Nb7Fe3B8 in P6/mmm by GGA-PBE => enthalpy of formation -0.68 eV atom⁻¹
KFeSe2 in C2/c by r²SCAN => enthalpy of formation -0.93 eV atom⁻¹
KC4N3 (potassium tricyanomethide) in R-3c by r²SCAN => enthalpy of formation 0.09 eV atom⁻¹
Eu2CoGa7 in Amm2 by GGA-PBE => enthalpy of formation -0.45 eV atom⁻¹
DyIrSn in P-62m by r²SCAN => enthalpy of formation -0.94 eV atom⁻¹
MgBeC in F-43m by GGA-PBE => enthalpy of formation 0.26 eV atom⁻¹
Ni7Ga in Fm-3m by GGA-PBE => enthalpy of formation -0.13 eV atom⁻¹
LiBi(CO3)2 in C2 by HSE => enthalpy of formation -1.51 eV atom⁻¹
LuZrCl7 in C2/m by GGA-PBE => enthalpy of formation -2.05 eV atom⁻¹
LaPtAl in P-6m2 by r²SCAN => enthalpy of formation -1.04 eV atom⁻¹
BePO2F3 in Ima2 by r²SCAN => enthalpy of formation -2.91 eV atom⁻¹
RbPrTe4 in P4/nbm by r²SCAN => enthalpy of formation -1.15 eV atom⁻¹
AlBS3 in C2/m by r2SCAN+rVV10 => enthalpy of formation -0.75 eV atom⁻¹
LiAlV4O6 in C2/m by r2SCAN+U => enthalpy of formation -2.38 eV atom⁻¹
RbMnFeF6 in Imma by r2SCAN+U => enthalpy of formation -2.87 eV atom⁻¹
Tl2BaTe2 in R-3m by optB88-vdW => enthalpy of formation -0.93 eV atom⁻¹
Ba2HgSn in Fm-3m by r2SCAN+rVV10 => enthalpy of formation -0.77 eV atom⁻¹
NH4H2PS2 in Cmme by r2SCAN+D4 => enthalpy of formation -0.33 eV atom⁻¹
K2HfS3 in Cmc2_1 by r²SCAN => enthalpy of formation -1.73 eV atom⁻¹
Sc3NiAl3Si2 in P-62m by GGA-PBE => enthalpy of formation -0.74 eV atom⁻¹
Au8Be in P-3m1, spin polarization neglected by r²SCAN => enthalpy of formation 0.05 eV atom⁻¹
Ca2LaAl3Si3 in P-62m by r²SCAN => enthalpy of formation -0.54 eV atom⁻¹
Cu2B6S3 in F4_132, spin polarization neglected by r2SCANh => enthalpy of formation -0.21 eV atom⁻¹
Sr2CuAuAs2 in Pmm2 by r2SCAN+rVV10 => enthalpy of formation -0.97 eV atom⁻¹